According to DFT (r2SCAN), LaAg5In2 (P1) has a net magnetic moment μ of 0.00 Bohr magnetons per atom.
According to r2SCAN+rVV10, tetragonal As₄Cd₂SiSn (I4̄) has a net magnetic moment μ of 0.00 Bohr magnetons per atom.
According to r2SCAN+rVV10, β-NaFeO2-type CdGeN₂ has a net magnetic moment μ of 0.00 Bohr magnetons per atom.
According to DFT (r2SCAN), monoclinic MnMo₂Y (P2₁/m) has a net magnetic moment μ of 0.00 Bohr magnetons per atom.
At the r2SCAN+rVV10 level, hexagonal AlBiMnSc₂ (P6₃/mmc) shows a net magnetic moment μ of 0.00 Bohr magnetons per atom.
According to r2SCAN+U, rhombohedral CuGaLa₂O₆ (R32) has a net magnetic moment μ of 0.00 Bohr magnetons per atom.
At the r2SCAN+U level, orthorhombic CuO₃Tm (Pnma) (remark: 4f moments left out) shows a net magnetic moment μ of 0.00 Bohr magnetons per atom.
At the DFT (r2SCAN) level, monoclinic Hf₄Li₂N₉V₃ (C2/m) shows a net magnetic moment μ of 0.00 Bohr magnetons per atom.
At the DFT (r2SCAN) level, Cu2TiO5 (P63/mmc) shows a net magnetic moment μ of 0.00 Bohr magnetons per atom.
At the r2SCAN+U+rVV10 level, trigonal Br₂Mn (P3̄) shows a net magnetic moment μ of 1.19 Bohr magnetons per atom.
At the r2SCAN+rVV10 level, orthorhombic AuCuSe₅Ta₂ (Cmcm) shows a net magnetic moment μ of 0.00 Bohr magnetons per atom.
According to r2SCAN+rVV10, monoclinic CrHfNSe₂ (C2/m) has a net magnetic moment μ of 0.00 Bohr magnetons per atom.
According to r2SCAN+rVV10, monoclinic CCu₂Te₃ (P2₁/m) has a net magnetic moment μ of 0.00 Bohr magnetons per atom.
At the r2SCAN+rVV10 level, monoclinic Bi₂Mg₁₀Te₇ (P2₁) shows a net magnetic moment μ of 0.00 Bohr magnetons per atom.
At the DFT (r2SCAN) level, trigonal C₇Mg₆Na₂O₂₁ (P3̄c1) shows a net magnetic moment μ of 0.00 Bohr magnetons per atom.
According to DFT (r2SCAN), cubic Al₅Li₃Mn₈ (Pm3̄m) has a net magnetic moment μ of 0.00 Bohr magnetons per atom.
At the r2SCAN+rVV10 level, Ti2AsF (R-3m) (remark: the magnetic order is undecided) shows a net magnetic moment μ of 0.00 Bohr magnetons per atom.
At the r2SCAN+rVV10 level, Cs3Cd2NbS6 (C2/c) shows a net magnetic moment μ of 0.00 Bohr magnetons per atom.
According to DFT (r2SCAN), orthorhombic BaIn₂Pt₅ (Cmc2₁) has a net magnetic moment μ of 0.00 Bohr magnetons per atom.
At the DFT (r2SCAN) level, monoclinic MgN₄Ta₂ (Cm) shows a net magnetic moment μ of 0.00 Bohr magnetons per atom.
At the DFT (r2SCAN) level, CaZnSn2 (P4/mmm) shows a net magnetic moment μ of 0.00 Bohr magnetons per atom.
According to DFT (r2SCAN), tetragonal N₂SeSr₂ (I4₁/amd) has a net magnetic moment μ of 0.00 Bohr magnetons per atom.
At the r2SCAN+rVV10 level, hexagonal As₃Au₃CuNb (P6̄m2) shows a net magnetic moment μ of 0.00 Bohr magnetons per atom.
According to r2SCAN+rVV10, monoclinic MnP₂SZr (C2/m) has a net magnetic moment μ of 0.00 Bohr magnetons per atom.